Computed values

At the r2SCAN+SOC level, GaLa3Zn2 (P4/mmm) shows an enthalpy of formation of -0.42 eV atom⁻¹.

According to rVV10, PtS6Te2 (C2/m) has an enthalpy of formation of -0.16 eV atom⁻¹.

According to LDA, AsO8SbV2 (P2) has an enthalpy of formation of -2.01 eV atom⁻¹.

At the LDA level, Al2CdS4 (P-42m) shows an enthalpy of formation of -1.05 eV atom⁻¹.

According to r2SCAN, Na6OTe2 (P-3m1) has an enthalpy of formation of -1.20 eV atom⁻¹.

At the PET-OMat-S (machine-learned potential) level, Pb2SeTe (I-42d) shows an enthalpy of formation of -0.32 eV atom⁻¹.

According to RPA@r2SCAN, B2 AlPt has an enthalpy of formation of -0.95 eV atom⁻¹. Experiment gives AlPt (P213) a formation enthalpy of -47.95 kcal/mol (298 K).

According to LAK, Ta2NbN3 (Amm2) (remark: doubtful: it includes the strain energy of another functional's geometry) has an enthalpy of formation of -1.25 eV atom⁻¹.

At the RPA@r2SCAN level, As2GeMgO8 (C2/m) shows an enthalpy of formation of -1.83 eV atom⁻¹.

At the r2SCAN+rVV10 level, B6GaTi2 (R-3m) shows an enthalpy of formation of -0.53 eV atom⁻¹.

According to SevenNet-0 (machine-learned potential), AuBiO2 (C2/m) has an enthalpy of formation of -0.79 eV atom⁻¹.

At the r2SCAN+SOC level, HfScZnGa (F-43m) (remark: doubtful: it includes the strain energy of another functional's geometry) shows an enthalpy of formation of -0.42 eV atom⁻¹.

According to r2SCAN, Cu4Ge2Zn (P4/mmm) has an enthalpy of formation of 0.09 eV atom⁻¹.

At the SevenNet-0 (machine-learned potential) level, CuNiSb2 (P-3m1) shows an enthalpy of formation of -0.16 eV atom⁻¹.

At the LDA level, In2Al5As4P3 (R3m) shows an enthalpy of formation of -0.42 eV atom⁻¹.

At the SCAN level, YTlSe2 (P63/mmc) shows an enthalpy of formation of -1.57 eV atom⁻¹.